First-principles data

In-Ga-Zn oxide (amorphous, 1:4:1 metal atomic ratio), Ga atom (bonded to 4 O; to 5 O without the defect; 2.27 Å from the defect) at an O vacancy (charge 0; the missing O was bonded to 3 Ga; nearest metals Ga at 2.2 Å, Ga at 2.3 Å, Ga at 2.3 Å, Zn at 2.8 Å and Ga at 3.1 Å)
functional: HSE06 on r²SCAN geometries
remark: such values missed their lab check; a learned potential made the glass; includes a lasting rearrangement of the glass
C_Q(⁷¹Ga): 14.9 MHz

amorphous ternary oxide containing gallium and zinc in a mole ratio of 1 to 1, Ga atom (bonded to 4 O at 1.83 to 1.86 Å), defect-free, quenched sample 8
functional: r²SCAN with semicore states
remark: such values missed their lab check; a learned potential made the glass
C_Q(⁷¹Ga): 6.3 MHz

In-Ga-Zn oxide (amorphous, 1:3:6 metal atomic ratio), Ga atom (bonded to 4 O at 1.79 to 1.89 Å), defect-free, quenched sample 5
functional: r²SCAN with semicore states
remark: such values missed their lab check; a learned potential made the glass; the sign means little, as η is near 1
C_Q(⁷¹Ga): -22.3 MHz

amorphous InGaZnO4 (cooled at 3 K/ps), Ga atom (bonded to 5 O at 1.86 to 2.00 Å), defect-free, quenched sample 6
functional: LAK on r²SCAN geometries
remark: such values missed their lab check; a learned potential made the glass
C_Q(⁷¹Ga): -6.7 MHz

amorphous ternary oxide containing indium and gallium in a mole ratio of 2 to 1, Ga atom (bonded to 4 O; 3.19 Å from the defect) at interstitial H (charge -1; as a hydroxyl; nearest metals Ga at 2.4 Å, In at 2.7 Å, In at 2.8 Å, Ga at 2.8 Å and In at 3.0 Å)
functional: LAK on r²SCAN geometries
remark: such values missed their lab check; a learned potential made the glass; it may ionize in a larger cell; metals trap two of the electrons, and in HSE06 such forms are almost never as stable as charge +1
C_Q(⁷¹Ga): -21.4 MHz

amorphous ternary oxide containing indium and gallium in a mole ratio of 3 to 1, Ga atom (bonded to 4 O; 3.72 Å from the defect) at an O vacancy holding one H (charge +1; as H on metal; the missing O was bonded to 3 In and 1 Ga; nearest metals Ga at 1.8 Å, In at 2.2 Å, In at 2.3 Å, In at 2.8 Å and Ga at 3.4 Å)
functional: LAK on r²SCAN geometries
remark: such values missed their lab check; a learned potential made the glass; the sign means little, as η is near 1
C_Q(⁷¹Ga): 19.5 MHz

amorphous Ga-Zn oxide (Ga:Zn = 2:1), Ga atom (bonded to 4 O; 3.46 Å from the defect) at interstitial H (charge +1; as a hydroxyl; nearest metals Ga at 2.4 Å, Ga at 2.5 Å, Zn at 2.5 Å, Ga at 2.6 Å and Ga at 3.4 Å)
functional: LAK on r²SCAN geometries
remark: such values missed their lab check; a learned potential made the glass; includes a lasting rearrangement of the glass
C_Q(⁷¹Ga): 19.5 MHz

amorphous In-Ga-Zn oxide (In:Ga:Zn = 1:2:1), Ga atom (bonded to 4 O; 3.56 Å from the defect) at interstitial H (charge -1; as H on metal; nearest metals Ga at 1.7 Å, In at 2.1 Å, Zn at 3.5 Å, Ga at 3.6 Å and Ga at 3.8 Å)
functional: LAK on r²SCAN geometries
remark: such values missed their lab check; a learned potential made the glass; usually not the lowest form at this charge; includes a lasting rearrangement of the glass
C_Q(⁷¹Ga): 27.4 MHz

amorphous ternary oxide containing indium and gallium in a mole ratio of 1 to 2, Ga atom (bonded to 4 O; 2.51 Å from the defect) at interstitial H (charge +1; as a hydroxyl; nearest metals Ga at 2.4 Å, Ga at 2.5 Å, In at 2.5 Å, Ga at 2.6 Å and In at 2.8 Å)
functional: DFT-r2SCAN
remark: such values missed their lab check; a learned potential made the glass
C_Q(⁷¹Ga): 13.2 MHz
ηQ: 0.81

amorphous ternary oxide containing gallium and zinc in a mole ratio of 5 to 1, Ga atom (bonded to 4 O; 3.39 Å from the defect) at interstitial H (charge -1; as H on metal; nearest metals Ga at 1.7 Å, Zn at 1.7 Å, Ga at 3.0 Å, Ga at 3.1 Å and Ga at 3.2 Å)
functional: DFT-r2SCAN
remark: such values missed their lab check; a learned potential made the glass; usually not the lowest form at this charge; includes a lasting rearrangement of the glass
C_Q(⁷¹Ga): -21.7 MHz
ηQ: 0.80

amorphous ternary oxide containing indium and gallium in a mole ratio of 1 to 5, Ga atom (bonded to 5 O; 3.77 Å from the defect) at an O vacancy holding two H (charge +2; as one H on metal and a hydroxyl; the missing O was bonded to 1 In and 2 Ga; nearest metals Ga at 1.8 Å, Ga at 1.9 Å, In at 2.3 Å, Ga at 3.1 Å and Ga at 3.3 Å)
functional: DFT-r2SCAN
remark: such values missed their lab check; a learned potential made the glass
C_Q(⁷¹Ga): -12.1 MHz
ηQ: 0.07

amorphous Ga2O3, Ga atom (bonded to 4 O; 2.38 Å from the defect) at an O vacancy with one H 2.4 Å away (charge -1; as H on metal; the missing O was bonded to 4 Ga; the metals nearest to the vacant site are Ga at 1.2 Å, Ga at 1.5 Å, Ga at 3.2 Å, Ga at 3.4 Å and Ga at 3.4 Å)
functional: LAK on r²SCAN geometries
remark: such values missed their lab check; a learned potential made the glass; metals trap two of the electrons
C_Q(⁷¹Ga): 18.9 MHz